Simulation summary

compound & space group & case & functional & result \\
\hline
iron cobalt boride (Fe3CoB4) & Imm2 & +1% uniaxial strain along [100], other dimensions held & revPBE & net magnetic moment 0.56 μB/atom \\
rubidium potassium niobium oxide (RbKNb2O6) & P4/mmm & - & DFT (PBEsol) & formation energy -2.56 eV/atom \\